Computed values

hydroxylated monoclinic ZrO2 (-111) facet with 4.5 μ-OH groups per nm², Zr atom (bonded to 3 N and 2 C, and to 2 O of the surface) of intact adsorbed ZrCp(NMe2)3, at a coverage of 0.75/nm² / PBEsol ΔSCF on r2SCAN+rVV10 geometries (remark: not checked against measurements; partly dissociated, with a bond stretched by over 18%; a bond of the surface opens; less sure for a transition metal in a compound) / ΔBE Zr 3d5/2 vs. isolated ZrCp(NMe2)3 molecule (Zr bonded to 3 N and 5 C) 0.19 eV